Computed values

the reaction CO2* → CO* + O* on Si-terminated ZrSi2(021) (axes c < a < b) by r2SCAN+rVV10//rev-vdW-DF2 (remark: the same calculation in rev-vdW-DF2 missed its lab check) => activation barrier from the adsorbed reactant 0.34 eV, energy of the transition state relative to the gas-phase reactant -0.46 eV
CH2CHCHC* dissociation to CHCHCHC* + H* at the (100) surface of rhodium by rev-vdW-DF2 (remark: this method missed its lab check) => activation barrier from the adsorbed reactant 0.36 eV
SiH3Cl* → SiH3* + Cl* on Si-terminated C54-TiSi2(111) with preadsorbed CH3CH(CH3)O at 4.4 nm⁻², surface cell area 1.36 nm² by r2SCAN+rVV10//rev-vdW-DF2 (remark: the same calculation in rev-vdW-DF2 missed its lab check on clean surfaces' barriers; the surface itself rearranges; the layer rearranges into a lower form than its reference; an adsorbed state may be short-lived; the layer has a lower arrangement that the search missed; the saddle has no imaginary mode on a rigid slab; counts from the reactant's rearranged layer; the top may be too high, as its layer is in a higher form than the reactant's; the search may have missed a lower arrangement of the layer; further bonds break past the saddle) => activation barrier from the adsorbed reactant 0.87 eV
reaction CH3OH* → CH3* + OH* on Ir(111) precovered with 1.9 hfac per nm², 1.61 nm² cell, hfac: hexafluoroacetylacetonate by optB88-vdW//rev-vdW-DF2 (remark: the same calculation in rev-vdW-DF2 missed its lab check on clean surfaces' barriers) => activation barrier from the adsorbed reactant 2.15 eV, energy of the transition state relative to the gas-phase reactant 1.15 eV
CH3C(CH2)(CH3)NH2* dissociation to CH3C(CH)(CH3)NH2* + H* at the (0001) surface of cobalt by r2SCAN+rVV10//rev-vdW-DF2 (remark: the same calculation in rev-vdW-DF2 missed its lab check) => activation barrier from the adsorbed reactant 0.55 eV
reaction Hf(NH3)Cp2Cl* → Hf(NH2)Cp2Cl* + H* on Hf/N-terminated HfN(100) by r2SCAN+rVV10//rev-vdW-DF2 (remark: the same calculation in rev-vdW-DF2 missed its lab check) => activation barrier from the adsorbed reactant 0.84 eV
splitting of surface-bound Co(CH2CHCH2)(CO)3 into adsorbed Co(CH2CHCH)(CO)3 and one hydrogen adatom on the silicon-terminated (111) face of CoSi2 precovered with 6.1 iodine atoms per square nanometer, surface cell area 1.49 nm² by optB88-vdW//rev-vdW-DF2 (remark: the same calculation in rev-vdW-DF2 missed its lab check on clean surfaces' barriers; the barrier may be far too high, as the path may not begin at the reactant's lowest pose; the layer rearranges into a higher form than its reference, and a lower one may exist; the search may have missed a lower arrangement of the layer) => activation barrier from the adsorbed reactant 1.83 eV, energy of the transition state relative to the gas-phase reactant 1.24 eV
dissociation of adsorbed H2 into 2 adsorbed H on Al/Ir-terminated IrAl(110) precovered with N(CH3)2 at 2.9 per nm², surface cell area 1.02 nm² by r2SCAN+rVV10//rev-vdW-DF2 (remark: the same calculation in rev-vdW-DF2 missed its lab check on clean surfaces' barriers; the saddle is mainly another motion than the bond's breaking) => activation barrier from the adsorbed reactant 0.15 eV, reverse activation barrier from the separately adsorbed products 1.83 eV, energy of the transition state relative to the gas-phase reactant 0.08 eV
reaction Ru(C2H5)Cp(CO)2* → Ru(C2H4)Cp(CO)2* + H* on Ru(10-15) precovered with 8.9 O per nm², surface cell area 1.69 nm² by r2SCAN+rVV10//rev-vdW-DF2 (remark: the same calculation in rev-vdW-DF2 missed its lab check on clean surfaces' barriers; the layer rearranges into a higher form than its reference, and a lower one may exist; the layer has a lower arrangement that the search missed; the search may have missed a lower arrangement of the layer; further bonds break past the saddle) => activation barrier from the adsorbed reactant 1.41 eV
bond-breaking step that turns adsorbed RuF3 into adsorbed RuF2 plus fluorine adatom on Al/Ru-terminated RuAl(110) by RPBE//rev-vdW-DF2 (remark: further bonds break past the saddle) => activation barrier from the adsorbed reactant 0.50 eV
c-[CCHCHCHCH]* → CHCHCHCHC* on Pt(111) by r2SCAN+rVV10//rev-vdW-DF2 (remark: the same calculation in rev-vdW-DF2 missed its lab check) => activation barrier from the adsorbed reactant 1.33 eV
CH3CH2CH2CH(ads) → CH3CH2CH2C(ads) + H(ads) on Al/Cu-terminated η2-CuAl(001) in the b < c < a axis setting by RPBE//rev-vdW-DF2 => activation barrier from the adsorbed reactant 1.83 eV
reaction Ni(CH2CHCH2)(Cp)* → Ni(CH2CHCH2)* + (Cp)* on Ni-terminated δ-Ni2Si(100) (axes b < a < c) precovered with 2.9 N(CH3)2 per nm², surface cell area 1.05 nm² by RPBE//rev-vdW-DF2 (remark: the layer rearranges into a higher form than its reference, and a lower one may exist; an adsorbate's ring lies on the surface, and has nearly left its metal; the barrier may be too high, as the path starts above the reactants' lowest state; the reactant is unbound in this method, so this means little) => activation barrier from the adsorbed reactant 0.88 eV
SiH3Cl* → SiH2Cl* + H* (MnP-type RhSi(011), b < a < c, Si-terminated, precovered with 12.6 Si nm⁻²), surface cell area 1.58 nm² by r2SCAN+rVV10//rev-vdW-DF2 (remark: the same calculation in rev-vdW-DF2 missed its lab check on clean surfaces' barriers; the search may have missed a lower arrangement of the layer) => activation barrier from the adsorbed reactant 0.35 eV, reverse activation barrier from the separately adsorbed products 1.29 eV, energy of the transition state relative to the gas-phase reactant -0.02 eV
dissociation of Si2Cl6* into SiCl2SiCl3* and Cl* on the Si-terminated TaSi2(10-12) surface precovered with 11.8 Si atoms/nm², surface cell area 1.53 nm² by rev-vdW-DF2 (remark: this method missed its lab check on clean surfaces' barriers) => activation barrier from the adsorbed reactant 0.64 eV, energy of the transition state relative to the gas-phase reactant -0.04 eV, energy of the transition state less that on the clean surface, both relative to the gas 0.17 eV
bond-breaking step that turns adsorbed CH3CH2C into adsorbed CH3CHC plus hydrogen adatom on Si/Ti-terminated Ti5Si3(0001) by RPBE//rev-vdW-DF2 (remark: the program warned about an electronic state; the barrier may be too low, as DFT didn't follow the whole path) => activation barrier from the adsorbed reactant 0.88 eV
H elimination from cyclo[C(CH)CHCHCHCH]* to cyclo[C(C)CHCHCHCH]* + H* on HfSi(210) with Si termination (axes b < c < a) by r2SCAN+rVV10//rev-vdW-DF2 (remark: the same calculation in rev-vdW-DF2 missed its lab check) => activation barrier from the adsorbed reactant 0.87 eV
the reaction CH3CH(CH3)OH* → CH3C(CH3)OH* + H* on Mo(110) precovered with 5.3 I per nm², 1.12 nm² cell by RPBE//rev-vdW-DF2 (remark: the layer rearranges into a higher form than its reference, and a lower one may exist; the reactant is unbound in this method, so this means little) => activation barrier from the adsorbed reactant 2.12 eV
the reaction Al(CH3CH(CH2)CH3)2(Me-amd)* → Al(CH3CH(CH2)CH3)2* + Me-amd* on Al/Cu-terminated θ-CuAl2(101), Me-amd: N,N'-dimethylacetamidinate by optB88-vdW//rev-vdW-DF2 (remark: the same calculation in rev-vdW-DF2 missed its lab check) => activation barrier from the adsorbed reactant 0.28 eV, energy of the transition state relative to the gas-phase reactant -1.46 eV
the reaction SiH3CH3* → SiH2CH3* + H* on Si-terminated hexagonal MoSi2(10-11) by optB88-vdW//rev-vdW-DF2 (remark: the same calculation in rev-vdW-DF2 missed its lab check) => activation barrier from the adsorbed reactant 0.59 eV, energy of the transition state relative to the gas-phase reactant 0.19 eV
the reaction Ni(Me-amd)2* → Ni(CH3NC(CH3)NCH2)(Me-amd)* + H* on Al/Ni-terminated NiAl(110) precovered with 12.2 Al per nm², 1.64 nm² cell, Me-amd: N,N'-dimethylacetamidinate by RPBE//rev-vdW-DF2 (remark: the surface itself rearranges; an adsorbed state may be short-lived) => activation barrier from the adsorbed reactant 1.71 eV
the reaction Ni(CH2CHCH2)2* → Ni(CH2CHCH2)(CH2CCH2)* + H* on Si-terminated NiSi2(111) precovered with 5.2 CH2CHCH2 per nm², 1.15 nm² cell by rev-vdW-DF2 (remark: this method missed its lab check on clean surfaces' barriers; the surface itself rearranges; it may split as it lands; the layer has a lower arrangement that the search missed; the search may have missed a lower arrangement of the layer) => activation barrier from the adsorbed reactant 2.55 eV
reaction Al(N(CH3)2)(EtCp)* → Al(EtCp)* + N(CH3)2* on Al-terminated Ni2Al3(10-11) by rev-vdW-DF2 (remark: this method missed its lab check) => activation barrier from the adsorbed reactant 0.72 eV
surface reaction SiH2I2* → SiHI2* + H* over NiSi(111) (Ni/Si termination) at an iPr-amd coverage of 1.3 per nm², 1.54 nm² cell, iPr-amd: N,N'-diisopropylacetamidinate by rev-vdW-DF2 (remark: this method missed its lab check on clean surfaces' barriers; an adsorbed state may be short-lived) => activation barrier from the adsorbed reactant 0.12 eV
elementary step HCl* → Cl* + H* on the Si-terminated NbSi2(10-12) surface bearing 5.2 pre-adsorbed Cl per nm², surface cell area 1.53 nm² by RPBE//rev-vdW-DF2 => activation barrier from the adsorbed reactant 0.43 eV, reverse activation barrier from the separately adsorbed products 1.45 eV
conversion of adsorbed Ta(N(CH3)2)5(NH3) into adsorbed Ta(N(CH3)2)5(NH2) plus adsorbed H on the N-terminated (10-11) surface of ε-TaN by optB88-vdW//rev-vdW-DF2 (remark: the same calculation in rev-vdW-DF2 missed its lab check; further bonds break past the saddle) => activation barrier from the adsorbed reactant 0.88 eV
the reaction Si3H8* → SiH3SiHSiH3* + H* on Si-terminated tetragonal WSi2(112) precovered with 14.5 F per nm², 1.24 nm² cell by RPBE//rev-vdW-DF2 (remark: the surface itself rearranges; the layer rearranges into a lower form than its reference; the layer has a lower arrangement that the search missed; counts from the reactant's rearranged layer; the top may be too high, as its layer is in a higher form than the reactant's; may include a further rebuilding of the surface; the reactant is unbound in this method, so this means little) => activation barrier from the adsorbed reactant 1.46 eV
reaction SiH3CH3* → SiH2CH3* + H* on Si-terminated IrSi(011) (axes b < a < c) precovered with 2.5 CH2CHCH2 per nm², surface cell area 1.57 nm² by optB88-vdW//rev-vdW-DF2 (remark: the same calculation in rev-vdW-DF2 missed its lab check on clean surfaces' barriers) => activation barrier from the adsorbed reactant 0.33 eV, reverse activation barrier from the separately adsorbed products 2.05 eV
CoH(PF3)4* dissociation to Co(PF3)4* and H* on the Co/Si-terminated CoSi(100) surface at a preadsorbed CH3 coverage of 5.1 nm⁻², surface cell area 1.56 nm² by optB88-vdW//rev-vdW-DF2 (remark: the same calculation in rev-vdW-DF2 missed its lab check on clean surfaces' barriers; it may split as it lands; the barrier may be too high, as the path starts above the reactants' lowest state) => activation barrier from the adsorbed reactant 0.35 eV
the reaction Si2H6* → SiH3SiH2* + H* on Ru/Si-terminated CsCl-type RuSi(110) precovered with 6.2 CO per nm², 0.97 nm² cell by RPBE//rev-vdW-DF2 (remark: an adsorbate has partly split; an adsorbed state may be short-lived; it may split as it lands; the saddle has no imaginary mode on a rigid slab; the reactant is unbound in this method, so this means little; the top lies below the separated reactants or products) => activation barrier from the adsorbed reactant -0.32 eV
reaction ZrCpCl2* → ZrCl2* + (Cp)* on Al-terminated D023-ZrAl3(110) by optB88-vdW//rev-vdW-DF2 (remark: the same calculation in rev-vdW-DF2 missed its lab check; only an estimate, as no saddle converged) => activation barrier from the adsorbed reactant 1.60 eV
TaF5* → TaF4* + F* step on Al-terminated Al3Ta(110) at a CH3 precoverage of 7.2 nm⁻², surface cell area 1.4 nm² by RPBE//rev-vdW-DF2 (remark: an adsorbed state may be short-lived; the layer has a lower arrangement that the search missed; the saddle has no imaginary mode on a rigid slab; the layer rearranges into a lower form than its reference; the reactant is unbound in this method, so this means little) => activation barrier from the adsorbed reactant 0.28 eV